DFT results

According to DFT (r2SCAN), the (11-20) surface of K2PtC2 in P-3m1 (7.6 Å film) has an E$_{vac}$ − E$_{CBM}$ of 2.14 eV.

At the DFT (r2SCAN) level, Cd$_2$Sn$_2$AsP$_3$ in C2 shows a lattice constant a of 13.12 Å, a b lattice parameter of 5.973 Å and a c of 6.002 Å.

According to optB88-vdW, Sb substituting for Sn (site 1 of 2) in Sn2WMoS8 in Pmm2 (1 in 4) (remark: doubtful: it includes the strain energy of another functional's geometry) has a substitutional energy of 0.37 eV.

According to DFT-PBE, ordered Hf$_{0.75}$Zr$_{0.25}$O$_2$ in I$\bar{4}$2m has a volume per atom of 11.4 Å^3/atom.

According to SevenNet-l3i5 (machine-learned potential), BaSr$_2$HfTi$_2$O$_9$ in P$\bar{3}$m1 has a single-crystal elastic constant C44 of 96.89 GPa, a maximum phonon frequency at Γ (simulation cell) of 801.4 cm^-1, a polycrystalline Poisson's ratio ν (Hill average) of 0.256, an aggregate compressional wave velocity V$_P$ of 6.841 km s⁻¹, a polycrystalline transverse sound velocity of 3.919 km s⁻¹ and a Debye temperature (elastic) of 549.1 K.

At the DFT (r2SCAN) level, V$_\text{Cl}^{0}$ (next to 4 K and 2 Na) in ordered Na$_{0.5}$K$_{0.5}$Cl in P4/mmm (32-atom simulation cell, with respect to the elemental phases) shows a ΔE$_f$ of 4.76 eV.

According to hybrid DFT (HSE06), Sc2GaAlO6 in R3 has a calculated band gap E$_g$ of 5.71 eV.

According to DFT (r2SCAN), a chlorine-on-sulfur substitution (Cl_S) (site 2 of 2) in trigonal Cd3SSeTe in P3m1, no. 156 (1 in every 6 substituted) (remark: doubtful) has a total spin moment m$_s$ of the cell of 0.482 μB and a maximum site-projected spin moment of 0.022 μB.

According to DFT-PBEsol, ordered Sb$_2$Se$_{1.5}$Te$_{1.5}$ in C2/m has a volume per atom of 28.9 Å^3/atom.

According to HSE06@PBE, BaClBr in P4/nmm has a calculated largest E$_g$ near the Fermi energy of 5.557 eV and a calculated electronic gap between occupied and empty levels of 5.557 eV.

At the DFT (LDA) level, Te$_\text{Br}$ (site 4 of 12) in NaLiNb$_2$Br$_{12}$ in Pc (1 out of 24) (remark: doubtful: it includes the strain energy of another functional's geometry) shows a substitutional energy of 2.48 eV.

At the DFT-PBE level, a (100) slab of HfWO$_4$ in P2$_1$ (thickness t = 9.8 Å) shows an E$_{vac}$ − E$_{CBM}$ of 4.12 eV.

According to PET-OMAD-S+D3(BJ) (machine-learned potential), a sheet of LiBiBr4 in C2/m (1 layer) has a cleaving energy of 0.31 J/m2.

At the WC level, Co$_4$Cu$_3$ in P3m1 shows a near-Fermi-level density of states (DOS, window half-width ≈ 0.4 eV) of 0.789 states/eV per atom, a spin polarisation in the vicinity of the Fermi level of -49.79 % and a maximum site-projected spin moment of 1.594 μB.

According to DFT-PBE, a (001) film of PdAu$_2$ (~12 Å thick, outermost Au replaced by Ag) has a near-Fermi-level density of states (DOS, window half-width ≈ 0.2 eV) of 0.405 states/eV per atom.

At the DFT (r2SCAN) level, Co$_3$NiSi$_4$ in R3 shows a near-Fermi-level density of states (DOS, window half-width ≈ 0.4 eV) of 0.338 states/eV per atom.

At the PBE0@PBE level, V$_\text{Se}^{0}$ in Pb$_3$S$_2$Se in I4/mmm (30 atoms per supercell) shows a calculated electronic gap between occupied and empty levels of 1.113 eV.

At the DFT-PBE level, Bi$_\text{Sb}$ in Sb$_2$AsPO$_{10}$ in C2 (1 out of 4) shows a substitutional energy of 2.21 eV.

At the PBE+D3(BJ) level, a sheet of Hf2P3I3 in Pm (1 layer) shows a formation energy of -0.49 eV atom⁻¹.

At the rVV10 level, a (010) slab of BiSb in P2$_1$/m (thickness t = 6.7 Å) shows an ionization energy of 4.67 eV.

At the DFT (LDA) level, V$_\text{Mo}^{0}$ (site 1 of 4) in ordered MoS$_{0.25}$Se$_{1.75}$ in P3m1 (36 atoms per supercell) shows a maximum site-projected spin moment of 0.000 μB.

According to DFT-PBEsol, the (110) surface of CuSn4 in Ccce (8.3 Å film) has an electron work function of 4.11 eV.

At the rigid-ion Morse (force field) level, ordered Mg$_{0.6}$Zn$_{0.4}$O in C2/m shows a compression modulus of 176 GPa.

At the DFT (r2SCAN) level, Sn$_\text{Al}$ (next to 6 Al and 6 Mo) in Ti$_3$Mo$_3$Al$_2$C$_4$ in P3m1 (Sn doping level: 25%) shows a near-Fermi-level density of states (DOS, window half-width ≈ 0.4 eV) of 0.442 states/eV per atom.